Computed values

With RPBE//r²SCAN+rVV10, we obtain for a neutral Bi atom on Si's site in H/Si(001)-(2×1) with ε∥ = −1.5% (2.29 nm² cell) (remark: r2SCAN+rVV10 missed its lab check) a segregation energy from the ninth atomic layer to the top atomic layer, with that site's H gone to the gas as ½ H2 (negative if favourable) of -1.91 eV.
Calculations on a neutral N atom on Si's site in H/Si(001)-(2×1) with ε∥ = +1.5% (2.44 nm² cell) with rev-vdW-DF2//r²SCAN+rVV10 (remark: r2SCAN+rVV10 missed its lab check) yield a segregation energy from the ninth atomic layer to the top atomic layer, with that site's H gone to the gas as ½ H2 (negative if favourable) of -1.33 eV.